DFT results

Q: What does DD-PBE0 on HSE06 geometries give for Fe on Ga's site next to In on Ga's site in wurtzite GaN [P63mc] (charge +1, spin 2, about Cs symmetry, nucleus: Ga with 4 N at 1.93 to 1.99 Å, 3.16 Å from the atom with the most spin, mean of 2 alike)?
A: The ⁶⁹Ga nuclear quadrupole coupling eQV_zz/h is 15.6 MHz and the local spin population from Voronoi analysis is 0.008 electrons.